Computed values

According to harmonic transition-state theory on optB88-vdW//rev-vdW-DF2, the reaction Ru(C6H6)(tmm)* → Ru(CH2C(CH)CH2)(C6H6)* + H* on Ru(0001) precovered with 12.6 O per nm² (1.59 nm² cell, tmm: trimethylenemethane) (remark: the same calculation in rev-vdW-DF2 missed its lab check on clean surfaces' barriers; includes a transfer of charge that depends on the cell, and is probably overstated; the barrier may be too low, as DFT didn't follow the whole path) has a log10 of the forward rate constant in s⁻¹ (200 °C) of -0.1, a log10 of the forward rate constant in s⁻¹ (300 °C) of 2.0 and a log10 of the forward rate constant in s⁻¹ (400 °C) of 3.5. According to ωB97M-V//ωB97X-D3(BJ), BeI → Be + I (gas phase) (remark: not checked against measurements) has a bond dissociation energy at 0 K of 2.13 eV. At the scalar-relativistic r2SCAN level, a pair of neutral Ne and Lu atoms in vacuum (lowest electronic state found, spin-unrestricted) shows a net number of unpaired spins (1.4 Å apart) of 1, a net number of unpaired spins (1.5 Å apart) of 1, a net number of unpaired spins (1.6 Å apart) of 1, a net number of unpaired spins (1.8 Å apart) of 1, a net number of unpaired spins (2 Å apart) of 1 and a net number of unpaired spins (2.2 Å apart) of 1. According to r2SCAN + T-matrix and Boltzmann transport, substitutional Ga on the Si site in beta-Si3N4 (charge -1, no free-carrier scattering, 1e20 defects/cm³, averaged over directions) (remark: this method missed its lab check on dopants that give free carriers; this method makes the pure crystal's conductivity far too high) has a lattice thermal conductivity at 300 K (with only the defect's mass change) of 127 W/(m K). At the PBEsol ΔSCF on r2SCAN+rVV10 geometries level, a B atom (bonded to 3 O of the surface) of the adsorbed product of the step O-H* + (O)2BCl* → (O)3B* + HCl (earlier: BCl3 binds at O-H and loses Cl as HCl, then the grafted group loses Cl as HCl to another O-H) on amorphous SiO2 bearing 4.1 OH groups per square nanometer (coverage 0.69 per nm²) (remark: its lab check passed, but had no case like this; one small patch, and a learned potential made the glass; the surface is metastable, as it has a lower form; the product may have lower forms) shows a core-level B 1s binding energy (from the vacuum level of the adsorbate-free surface, calibrated to one measured line) of 198.99 eV. At the r2SCAN on r2SCAN+rVV10 geometries level, an S atom (bonded to 3 Co of the surface) of reacted H2S (split into S (on Co) and 2 × H (on Co)) on bare Co(0001) surface (coverage 1.19 per nm²) (remark: other products may be lower) shows a Bader charge of S (ground state) of -0.59 e, a Bader charge of S (with the core hole, counting its charge) of -0.52 e, a local spin moment of S (ground state) of 0.11 μB, a local spin moment of S (with the core hole) of 0.09 μB and an adsorbate's gain of Bader electrons with the core hole (which overstates the charge transfer) of 0.93. At the hybrid DFT (HSE06) level, an In–vacancy defect pair (In_Hf–V_O) in m-HfO2 (charge 0, spin 1/2, on the O site with 3 Hf at a mean 2.08 Å, about C1 symmetry, nucleus: O with 3 Hf at 2.10 to 2.21 Å and 1 In at 2.29 Å, 2.29 Å from the atom with the most spin) (remark: this charge is never the stable one) shows a net p spin on the atom (in its PAW sphere) of 0.015 electrons. According to RPBE + transition-state theory with r2SCAN vibrations, Al2Ti in Cmmm (0.2 at.% excess Al, with the a axis shorter than b) (remark: the same calculation in r2SCAN missed its lab check on diffusion in compounds; a lower path may exist) has a Arrhenius activation energy at 300 °C of the net-transport (not tracer) diffusivity of Al (along a) of 2.90 eV, a log10 of the net-transport (not tracer) diffusivity of Al in cm²/s at 100 °C (along a) of -39.2, a log10 of the net-transport (not tracer) diffusivity of Al in cm²/s at 300 °C (along a) of -26.2 and a log10 of the net-transport (not tracer) diffusivity of Al in cm²/s at 400 °C (along a) of -22.4. At the DFT-PBEsol level, the band of the umbrella of NH3 bonded to Ga (3 modes per cell) on GaN(0001), with NH2 on three in four of the top Ga atoms and NH3 on the rest (1.0 nm² cell) (remark: the slab has an unscreened polarization field) shows a harmonic wavenumber (intensity-weighted mean) of 1229 cm-1. According to DFT-PBEsol, polar orthorhombic (Pca21) HfO2 with In on 6.25% of the cation sites and compensating vacancies on 1.56% of the O sites ((111) film at 0% biaxial strain, one quasi-random Hf30In2O63 cell, single domain, axis 1 the long one and 3 along the polarization as counted from fluorite) (remark: not checked against measurements) has an elastic constant C11 of 370 GPa, an elastic constant C22 of 384 GPa, an elastic constant C33 of 385 GPa, an elastic constant C23 of 131 GPa, an elastic constant C13 of 117 GPa and an elastic constant C12 of 148 GPa. At the r2SCAN+rVV10 level, the reaction GeH3CH3(g) → GeH2CH3* + H* (dissociative adsorption) at the two atoms of one dimer (bare Si and bare Si) on unpassivated, adsorbate-free Si(001) surface, 2×1 (2.36 nm² cell) shows a zero-point correction to the activation barrier (from the adsorbed state) of -0.02 eV, a zero-point correction to the transition-state energy (relative to the separated reactants) of 0.00 eV, a zero-point correction to the adsorption energy before reaction of 0.02 eV and a zero-point correction to the reaction energy (from the separated reactants to the product) of 0.05 eV. According to LAK + a wind-force scattering model, the vacancy-mediated Au self-diffusion jump in AuAl2 in #225 (4.25 Å jump with fractional vector 0, 0.5, 0.5) (remark: the same calculation in r2SCAN missed its lab check) has an electron-wind coefficient K, the wind's effective charge times the resistivity (negative if pushed along the electron flow) (current along the jump) of -252 μΩ cm. At the DFT (r2SCAN) level, Mo substituting for Si at the coincidence interface of tetragonal MoSi2(110) with N-terminated WC-type TaN(0001) (substituting on the most open Si site, one antisite atom per 0.71 nm², matched at 4:9 surface cells, rotated by 0.1°, TaN strained by 2.8% and 2.5%) (remark: not checked against measurements; an idealized interface, with no sites tried inside the TaN; the antisite atom relaxes over 1 Å off that site) shows a segregation energy from a substitutional site in bulk MoSi2 (negative if bound) of -2.62 eV. At the rev-vdW-DF2//r2SCAN+rVV10 level, the reaction O-H* + SiMe3(NMe2) → O-SiMe3* + HNMe2 (first ligand exchange) on hydroxylated rutile-phase SnO2(110) bearing 4.7 terminal and 4.7 bridging OH groups per nm² (1.29 nm² cell) (remark: r2SCAN+rVV10 missed its lab check on barriers; a barrierless path may exist; a higher saddle may lie on the way; a lower path may exist; sensitive to the slab's thickness; the saddle covers only a later part of the step) shows an activation barrier (from the start of the path) of 0.73 eV, a transition-state energy (relative to the separated reactants) of -0.03 eV, a reverse barrier (from the adsorbed products) of 0.83 eV and an overall barrier (largest rise from any state to a later one, desorption included) of 0.73 eV. At the r2SCAN+rVV10 level, antipolar orthorhombic (Pbca) Hf0.5Zr0.5O2 with Al on 12.5% of the cation sites and Nb on 12.5% of the cation sites (stress-free, one quasi-random Hf12Zr12Al4Nb4O64 cell) shows an effective coordination number of Al of 5.2, a mean bond length of Al of 1.942 Å, an effective coordination number of Hf of 6.8, a mean bond length of Hf of 2.128 Å, an effective coordination number of Zr of 6.7 and a mean bond length of Zr of 2.138 Å. According to ωB97X-D3(BJ), gaseous SiMe3(CH2tBu) (name: trimethyl(neopentyl)silane) has a Hirshfeld charge on the Si atom of 0.38 e, a Hirshfeld charge on each methyl ligand of -0.10 e and a Hirshfeld charge on the neopentyl ligand of -0.08 e. At the DFT (r2SCAN) level, Y_i in CDO (SiCOH), CH3/Si = 2/3 (charge +1, mean over cells) (remark: the glass is a bond-switching model) shows a Bader charge of Y (at the start of migration) of 2.24 e, a net spin moment (at the start of migration) of 0 μB, a distance from Y to its nearest atom (at the start of migration) of 2.03 Å and a strain energy of the glass (at the start of migration) of 9.03 eV. According to ωB97M-V//ωB97X-D3(BJ), the gas-phase dissociation GaMeF⁻ → GaF + CH3⁻ (remark: not checked against measurements) has a dissociation energy at 0 K of 2.28 eV. At the r2SCAN+rVV10 level, one Hf atom on free-standing pristine monolayer GaSe (remark: this method missed its lab check; a lower state that displaces an atom of the sheet isn't counted) shows a binding energy (at its deepest site, against the free atom, positive if bound) of 3.66 eV and an energy relative to bulk Hf (at its deepest site) of 3.03 eV. According to binary-encounter-Bethe (BEB) theory on Hartree-Fock orbitals with an ωB97M-V threshold, gaseous SiHFBrI (name: bromofluoroiodosilane) (remark: not checked against measurements) has an electron-impact ionization rate coefficient (Maxwellian electrons, kT = 2 eV) of 3.6e-16 m³/s, an electron-impact ionization rate coefficient (Maxwellian electrons, kT = 3 eV) of 3e-15 m³/s, an electron-impact ionization rate coefficient (Maxwellian electrons, kT = 5 eV) of 1.9e-14 m³/s and an electron-impact ionization rate coefficient (Maxwellian electrons, kT = 10 eV) of 9.4e-14 m³/s. At the HSE06 on r2SCAN+rVV10 geometries level, the V_Al–O_N complex at the 180° (11-20) domain wall in wurtzite AlN (the armchair inversion boundary, charge -2, defect at (0.333, 0.667, 0) and (0.333, 0.667, -0.5) of the non-polar parent's cell, one defect per 107 Å² of wall) (remark: not checked against measurements; the defect partly reverses its neighbours; uncorrected for its images' field, which can attract the wall) shows a binding energy to the wall (positive if they attract) of 0.257 eV and a size of its energy difference between the two domains of 0.843 eV. According to RPBE, the Σ55 (9-52)[11-2] symmetric tilt grain boundary in fcc Al (remark: the same calculation in r2SCAN missed its lab check) has a grain boundary energy of 0.480 J/m². According to B3LYP-D4/C-PCM with no outer waters, [Cu(H3SiO4)2(H2O)4](aq) (octahedral, doublet, ligand bound by 2 O, protonated at O ×6; ligand, in any protonation state: silicate) has a shortest bond length from Cu to the ligand's O of 1.920 Å, a longest bond length from Cu to the ligand's O of 1.926 Å, a shortest bond length from Cu to water of 2.096 Å and a longest bond length from Cu to water of 2.568 Å. According to PBE0-D3(BJ)//ωB97X-D3(BJ), fragmentation of a free LaS molecule into atomic lanthanum and the S⁻ anion upon electron capture (remark: not checked against measurements; includes a large, rough spin-orbit shift; an atom's spin-orbit lowering may be too small) has a thermochemical threshold energy at 0 K of 3.70 eV.